When a (010)-oriented NbCuSn surface [Pnma] (thickness t = 7.8 Å) is calculated with hybrid DFT (HSE06) (remark: doubtful: it includes the strain energy of another functional's geometry), the surface energy is 1.72 J/m².
When a (110)-oriented Ra₂YMoO₆ surface [Fm-3m] (thickness t = 8.9 Å) is calculated with DFT (r2SCAN), the average distance from each atom to its closest neighbor is 2.154 Å, the separation of the film's two opposite outermost atomic planes is 8.461 Å and the minimum distance between any two atoms is 1.779 Å.